DFT results

When a zinc atom occupying a cadmium lattice site (next to 4 Te) in trigonal Cd2PbSTe2 in P3m1, trigonal (substitution level 1/8) is calculated with HSE06, the substitutional energy is 0.07 eV.
We ran HSE06 on a bismuth atom occupying a germanium lattice site (5-fold site) in monoclinic Ge4La3Pd4 in C2/m, monoclinic (substitution level 1/12) and found that its substitutional energy is 0.46 eV.
When Te substituting for As in Cu3AsS4 in I-42m (1 in 5) is calculated with PBEsol, the substitutional energy is 1.02 eV.
When Ge substituting for P in rock-salt InP in Fm-3m (1 in 16) is calculated with r²SCAN, the substitutional energy is 0.87 eV.
When a tin atom occupying a zirconium lattice site (site 1 of 2) in trigonal N6NbTi3Zr2 in P3m1, trigonal (substitution level 1/8) is calculated with HSE06, the substitutional energy is 6.67 eV.
When a copper atom occupying an iron lattice site in tetragonal ordered Sr0.75Ca0.25FeO3 in P4/mmm, tetragonal (substitution level 1/8) is calculated with r²SCAN+rVV10 (remark: doubtful: it includes the strain energy of another functional's geometry), the substitutional energy is 2.95 eV.
We ran HSE06 on an antimony atom occupying a gallium lattice site in CGaTa2 MAX phase in P6_3/mmc, hexagonal (substitution level 1/8) (remark: doubtful) and found that its substitutional energy is 1.21 eV.
We ran SCAN on a silicon atom occupying a gallium lattice site in hexagonal GaPtSr in P-6m2, hexagonal (substitution level 1/8) (remark: doubtful: it includes the strain energy of another functional's geometry) and found that its substitutional energy is -0.15 eV.
We ran PET-OMat-S (machine-learned potential) on an arsenic atom occupying a selenium lattice site in orthorhombic ordered HgS0.25Se0.5Te0.25 in Pmm2, orthorhombic (substitution level 1/8) and found that its substitutional energy is 0.96 eV.
When Pd substituting for Rh (4-fold site) in YRh6Si4 in P-6m2 (1 in 18) is calculated with SevenNet-l3i5 (machine-learned potential), the substitutional energy is 0.23 eV.
When Be substituting for N (site 1 of 2) in IrN2 in P21/c (1 in 24) is calculated with r²SCAN, the substitutional energy is 1.58 eV.
When a germanium atom occupying a sulfur lattice site in famatinite Cu3S4Sb (substitution level 1/16) is calculated with HSE06, the substitutional energy is 2.21 eV.
We ran LDA on a phosphorus atom occupying a selenium lattice site (3-fold site) in monoclinic ClSe2 in C2/m, monoclinic (substitution level 1/24) (remark: doubtful: it includes the strain energy of another functional's geometry) and found that its substitutional energy is -0.09 eV.
When a titanium atom occupying a zirconium lattice site (next to 3 N) in rhombohedral CNZr3 in R3m, rhombohedral (substitution level 1/21) is calculated with r²SCAN, the substitutional energy is 0.02 eV.
We ran LDA on a mercury atom occupying a copper lattice site in monoclinic CuS3ScSn in P2_1/m, monoclinic (substitution level 1/6) (remark: doubtful: it includes the strain energy of another functional's geometry) and found that its substitutional energy is 1.45 eV.
When S substituting for As (next to 2 Cu and 2 Ge) in CuGe2As3 in Cm (1 in 15) is calculated with vdW-DF3-opt1 (remark: doubtful: it includes the strain energy of another functional's geometry), the substitutional energy is -0.42 eV.